Simulation summary

Formula & Symmetry & Case & observed & Theory & Remark & Result \\
\hline
orthorhombic B$_{2}$K$_{3}$O$_{6}$Y & Pnnm, #58 & - & - & r²SCAN & - & largest eigenvalue of κ$_{lat}$ (r2SCAN, phonon BTE, T = 300 K) 1.19 W/m·K \\
orthorhombic La$_{4}$Te$_{3}$Zn & Cmmm, #65 & - & - & r2SCAN, for the best-conducting or the mean polarisation & above a zero of ε1 at 0.79 eV that is too damped to count & energy of the first plasmon for the polarisation of highest conductivity or averaged over polarisations 10.81 eV \\
chalcopyrite AlCuSe$_{2}$ & - & - & band gap 2.6 eV, band gap 2.7 eV (chalcopyrite, direct) & HSE & - & computed E$_{g}$^dir 2.30 eV; computed electronic band gap E$_{g}$ with SOC included 2.26 eV \\
delafossite CuGaO$_{2}$ & - & temperature: 300, mass of: Ga, mass: 52.0 & - & Boltzmann equation in r2SCAN+U, with Ga's mass set to 52 & - & κ$_{C}$/(κ$_{P}$ + κ$_{C}$) at T = 300 K (phonon BTE, r2SCAN+U, mass substitution on one element) 1.00 %; proportion of heat-carrying phonon scattering caused by 4-phonon interactions at 300 K (Peierls-Boltzmann equation, r2SCAN with a Hubbard U correction, one element assigned a different mass) 14.0 %; Λ$_{50}$ at 300 K (phonon BTE, r2SCAN+U, mass of one element changed) 89.0 nm; a-axis phonon thermal conductivity κ$_{ph}$ at T = 300 K (Boltzmann transport, r2SCAN with Hubbard U, one element's mass artificially changed) 25.39 W/m·K; κ$_{lat}$,b(300 K) from r²SCAN+U BTE calculations with the mass of one atomic species changed 25.39 W/m·K; r²SCAN+U Boltzmann transport lattice thermal conductivity κ$_{lat}$ along c at 300 K with one element assigned a different mass 45.52 W/m·K \\